Calculated properties

| formula | symmetry | case | theory | remark | result | experimental value |
|---|---|---|---|---|---|---|
| NiVO4 | C2/m | - | HISS | - | magnetic moment 0.17 μB/atom | - |
| MoVS4 | Cm | freestanding sheet, 1 layer | PBEsol+DMFT | - | largest lasting moment of a d shell in the paramagnet 0.298 μB; largest instantaneous moment of a d shell 1.791 μB; mass enhancement of the quasiparticles 1.257 | - |
| WTiSi3C5 | P3m1 | B replacing C (B(C)) (next to 1 Si and 3 Ti), 1 in 20 | PBEsol | doubtful: the cells may differ in a second way, such as a distortion that only some of them made, so their differences needn't come from the stated change | density of states within about 0.4 eV of the Fermi level 0.259 states/eV per atom | - |
| Ga2Al2NP3(010) surface | Cm | 9.1 Å film | HSE06 | - | mean distance to the nearest neighbour 2.108 Å; distance between the film's outermost nuclei 8.084 Å; shortest distance between two atoms 1.799 Å | - |
| Ag2SnTiS4 | Pmn21 | - | PET-OMat-S (machine-learned potential) | - | formation energy -0.59 eV/atom | - |
| TaSe3 | P21/m | Cu replacing Ta (Cu(Ta)) (site 2 of 2), 1 in 8 | HSE06 | doubtful: it includes the strain energy of another functional's geometry | substitution energy 3.89 eV | - |
| MgMnSe2O8 | I-4m2 | neutral O vacancy (V(O)) (site 2 of 2), 36-atom cell, from the pure elements | PBEsol | - | formation energy 0.58 eV | - |
| TiNbMo | P3m1 | - | r²SCAN | - | lattice constant a 4.497 Å; lattice constant c 2.857 Å; density 7.853 g/cm³; mean distance to the nearest neighbour 2.732 Å; shortest distance between two atoms 2.720 Å | - |
| Cu2O | Pn-3m | (311) surface, 7.6 Å film | vdW-DF2 | - | work function 5.74 eV | Cu2O (cuprite, Pn-3m): work function = 4.84 eV (300 K, approximate) |
| Ti2Ir9Ni | P4/mmm | neutral Ir vacancy (V(Ir)) (site 3 of 4), 48-atom cell | r²SCAN | - | mean outward shift of the defect site's first shell of neighbours -0.026 Å; largest shift of a host atom 0.049 Å | - |
| Au4Cu2LiZn2 | C2/m | - | HSE06 | - | calculated band gap 0.00 eV | - |
| Sc8Ta(001) surface | I4/mmm | 6.7 Å film | HSE03 | - | work function 3.16 eV | - |
| MnFe4(0001) surface | R-3m | 12.1 Å film | PBEsol | - | mean distance to the nearest neighbour 2.343 Å; distance between the film's outermost nuclei 10.95 Å; shortest distance between two atoms 2.292 Å | - |
| In3Al2NP4 | Cm | - | r²SCAN | - | lattice constant a 6.722 Å; lattice constant b 19.57 Å; lattice constant c 3.930 Å | - |
| Bi3InSb2Te9 | - | neutral Te vacancy (V(Te)) (site 2 of 9) in a sheet, 30-atom cell | MS1 | doubtful | electron affinity 4.50 eV | - |
| Hf3NbCN2 | I4mm | - | HSE06 | - | density of states within about 0.4 eV of the Fermi level 0.334 states/eV per atom | - |
| SrLaAsS(11-20) surface | R3m | 8.6 Å film | N12-SX | doubtful: it includes the strain energy of another functional's geometry | surface energy 0.92 J/m2 | - |
| Ta4GaSe4S4 | F-43m | - | r2SCAN+SOC | - | formation energy -1.05 eV/atom | - |
| InAl2NAs2 | Cm | (010) surface, 7.5 Å film | PET-MAD-S 1.6 (machine-learned potential) | - | surface energy 0.56 J/m2 | - |
| Sc5SeS5 | P-1 | - | PBEsol | doubtful: it relaxed to a cell whose proportions differ from the given one's by over 8% | formation energy -1.98 eV/atom | - |
| CrNiP(001) surface | Pnma | 6.7 Å film | r²SCAN | not the ground state; doubtful | work function 4.20 eV | - |
| MnGa2S3Te | P1 | - | SOGGA | - | calculated widest gap near the Fermi level 0.867 eV; calculated gap between filled and empty levels 0.867 eV | - |
| ZrSnS2Se2 | Cm | sheet, 1 layer | rev-vdW-DF2 | - | density of states within about 0.2 eV of the Fermi level 0.168 states/eV per atom | - |
| Ga2Al3BN6 | R3 | Fe replacing Ga (Fe(Ga)) (site 2 of 2), 1 in 8 | LDA | doubtful | calculated widest gap near the Fermi level 1.056 eV | - |